Computed values

RPBE//rev-vdW-DF2 gives the reaction Ti(N(CH3)2)2Cl2* + Al(CH3)2Cl* → Ti(N(CH3)2)2Cl* + Al(CH3)2Cl2* on Al-terminated γ-TiAl(110) (remark: this method puts whole depositions too far uphill) a reaction energy (each species adsorbed separately) of -0.20 eV.
HSE06-D3(BJ)//r²SCAN+rVV10 with a ωB97M-V cluster correction gives the etch step (*Si)GeBr3 → *SiBr + GeBr2(g) (GeBr2 leaving) on Si(111) capped by a monolayer of H, one on each topmost Si (periodic surface cell, 1.15 nm² in area) (remark: r2SCAN+rVV10 missed its lab check on desorption) a reaction energy (to the separated products) of 0.76 eV and a desorption energy of the gaseous product of 0.46 eV.